AgInSe2 (silver indium selenide) (R-3m)
functional: HSE06
lowest zone-centre optic mode frequency (negative when imaginary): 34.05 cm^-1

In2Pd (I4/mcm)
functional: mBEEF
formation energy: -0.46 eV atom⁻¹